Calculated properties

| Formula | Symmetry | Case | lab value | Functional | Remark | Result |
|---|---|---|---|---|---|---|
| Li2TaNbO6 | R3 | R3 order with 100% unlike pairs | - | DFT (PBEsol) | - | volume 11 Å³/atom |
| Ge₂Bi₂Se₂Te₃ | No. 8 | - | - | MACE-MPA-0 (machine-learned potential) | - | lowest zone-centre optic mode frequency (negative when imaginary) -98.52 cm^-1 |
| scandium titanium nitride (ScTiN₂) | No. 123 | - | - | DFT (PBE) | - | D_calc 4.786 g/cm^3; mean nearest-neighbour distance 2.135 Å; cell length a 3.096 Å; c-axis length 13.12 Å; mean distance between the scandium site and the 6 closest atoms 2.213 Å |
| Cd₄SSe₂Te | No. 25 | +2% [010] uniaxial strain | - | hybrid DFT (HSE06) | - | computed electronic band gap 1.1 eV |
| Sn₅S₄Se | No. 71 | -2% (001) biaxial strain | - | DFT (PBE) | - | cell length a 4.080 Å; unit cell dimension b 5.780 Å; c-axis length 21.12 Å; D_calc 5.339 g/cm^3; mean nearest-neighbour distance 2.891 Å; shortest Se–neighbor distance in the first coordination shell 2.890 Å |
| B₂NP | No. 160 | - | - | DFT (LDA) | without LO-TO splitting | highest optical phonon frequency at Γ 1010 cm^-1 |
| silver manganese silicide (AgMnSi) | No. 216 | - | - | DFT (PBE) | - | D_calc 5.847 g/cm^3; mean nearest-neighbour distance 2.602 Å; cell length a 6.008 Å; mean distance between the silver site and the 8 closest atoms 2.602 Å |
| GeSi₃O₈ | No. 65 | - | - | DFT (PBEsol) | - | volume 8 Å³/atom |
| SnGe₃Si₂N₈ | No. 6 | -0.5% [100] uniaxial strain | - | HSE06@PBE | - | computed min. direct gap 3.608 eV |
| LuLaFe₄ intermetallic | No. 216 | - | - | PET-OMat-S (machine-learned potential) | - | polycrystalline P-wave velocity 3.666 km/s; speed of sound (shear waves, polycrystal) 1.952 km/s; θD from elastic constants 255.4 K |
| silver tantalum oxide (AgTaO₃) | No. 127 | in the unit cell of NaTaO₃ | - | DFT (PBE) | - | mean nearest-neighbour distance 2.105 Å; mean distance between the silver site and the 12 closest atoms 2.798 Å |
| MnNiP2S6 | - | sheet, -2% uniaxial strain along a shortest lattice vector | - | SevenNet-l3i5 (machine-learned potential) | - | E_strained − E_unstrained 1.809 meV atom⁻¹; 2D uniaxial stress σ (positive in tension) -0.977 N/m |
| Sb₄TeSe | No. 164 | - | - | SevenNet-0 (machine-learned potential) | - | bulk modulus K 35 GPa |
| gallium arsenide (GaAs) | - | -1.5% (110) biaxial strain | unstrained GaAs (F-43m): density 5.3165 g/cm³ (300 K) | DFT (PBE) | - | D_calc 5.173 g/cm^3; mean nearest-neighbour distance 2.462 Å; shortest As–neighbor distance in the first coordination shell 2.462 Å; d_max from As to its first coordination shell 2.480 Å; lattice strain perpendicular to the (110) planes 0.827 % |
| ScB₂N₃ | No. 193 | in the unit cell of AlB₂N₃ | - | hybrid DFT (HSE06) | - | computed electronic band gap 1.6 eV |
| Pb₃SiS | No. 156 | under 2 GPa pressure | - | DFT (PBEsol) | - | D_calc 8.788 g/cm^3; mean nearest-neighbour distance 2.802 Å |